DFT results

With LDA, we obtain for Br substituting for Se (BrSe) (site 1 of 2) in BeCdSe2 (space group No. 26) (1 in every 16 substituted) (remark: doubtful: it includes the strain energy of another functional's geometry) a substitution energy of 1.32 eV.